hexagonal IrLu$_6$Te$_2$ (P-62m); MACE-MPA-0 (machine-learned potential); E$_{form}$ -0.9 eV atom⁻¹
tetragonal Pt$_9$NbZr$_2$ (P4/mmm); r2SCAN; length of lattice vector a 4.001 Å; unit-cell edge length c 12.05 Å
hexagonal PdRaO$_3$ (P6$_3$mc), neutral Pd vacancy (V$_\text{Pd}$), cell size N$_{atoms}$ = 30; HISS; calculated energy gap between occupied and unoccupied states 1.059 eV; total magnetization of the cell 4 μB; maximum site-projected spin moment 0.817 μB
Y2Sc6O (Fm-3m), F substituting for O, 1 in 4; LDA; electronic DOS in a window of about ±0.4 eV centered on the Fermi energy 1.464 states/eV per atom
cubic IrK$_2$Br$_6$, neutral Ir vacancy (V$_\text{Ir}$), cell size N$_{atoms}$ = 36; HSE12s; electronic DOS in a window of about ±0.4 eV centered on the Fermi energy 0.916 states/eV per atom
monoclinic AlGa$_2$N$_3$ (Cc), P replacing N (P$_\text{N}$) (site 2 of 3), substitution level 1/24; PET-OMat-S (machine-learned potential); substitution energy E$_{sub}$ 2.7 eV
monoclinic Al$_3$In$_5$As$_8$ (Pm), neutral antisite In on the As sublattice (In$_\text{As}$) (site 3 of 8), 32-atom supercell, referenced to the pure elements; r2SCAN (remark: doubtful); E$_{form}$ 2.6 eV
argyrodite Li$_6$PO$_5$Br; r2SCAN; calculated widest gap in the density of states around E$_F$ 6.156 eV; calculated energy gap between occupied and unoccupied states 6.156 eV
tetragonal NbKCsFrO$_4$ (I-4); HSE06 (remark: doubtful); m$_h$* (harmonic average over directions) 2.941 m₀
orthorhombic RuMn$_5$Nb$_6$ (Immm); PBEsol; volume 14 A^3/atom
hexagonal YFrPo$_2$ (P6$_3$/mmc), I replacing Po (I$_\text{Po}$), doped with 6.25% iodine; PBEsol (remark: doubtful); total magnetization of the cell 0.315 μB; maximum site-projected spin moment 0.034 μB
Cu$_8$Au, (101) film, ≈10-Å-thick layer, film plane {311} in the underlying cubic frame, outermost Cu exchanged for Ag; PBEsol; electron work function 4.2 eV
Ti$_3$SiC, (001) film, ca. 12 Å thick, in the ordered crystal's own setting, outermost Ti sites occupied by Hf; r2SCAN; calculated band gap 0.0 eV
orthorhombic AlInN$_2$ (Pna2$_1$), (010) surface plane, 10.0 Å thick film; HSE12s; conduction band minimum below the vacuum level 3.7 eV
CuRh$_3$Ti$_2$, (10-10) film, ~7 Å thick ({211} of the parent cubic lattice); HSEsol; electron work function 4.2 eV
Ni3In (P63/mmc), Na substituting for In, 1 in 6; r2SCAN (remark: doubtful: the average over energy may be far from the value at the Fermi level itself, and can even change the other way); spin polarization near the Fermi level -49.63 %
Ti6CN (P-31c), neutral N interstitial, 48-atom cell, from the pure elements; r2SCAN+rVV10 (remark: doubtful: it includes the strain energy of another functional's geometry); E$_{form}$ -4.3 eV
orthorhombic B$_5$PAs$_2$Sb$_2$ (Imm2); r2SCAN; volume 15 A^3/atom
BaMg2S3 (Immm), (010) surface, 12.9 Å film; optB86b-vdW; conduction band minimum below the vacuum level 3.0 eV
trigonal GaZnAg (P3m1), (11-20) surface plane, 7.3 Å thick film; HSE06; electronic DOS in a window of about ±0.2 eV centered on the Fermi energy 0.330 states/eV per atom
RuNi4 (I4/m), neutral C interstitial, 30-atom cell; r2SCAN+rVV10 (remark: doubtful: the average over energy may be far from the value at the Fermi level itself, and can even change the other way); electronic DOS in a window of about ±0.4 eV centered on the Fermi energy 1.372 states/eV per atom
rhombohedral Zr$_2$HfN (R-3m); PBEsol (remark: without LO-TO splitting); highest optical phonon frequency at Γ 491 cm⁻¹
HfS$_2$Br$_2$, Te replacing S (Te$_\text{S}$) (site 2 of 2) in a sheet, substitution level 1/12; HSE06; ionization potential (IP) 6.5 eV
trigonal BSe (P-3m1), sheet, 2-layer slab; EV93; m$_h$* (harmonic average over directions) 8.415 m₀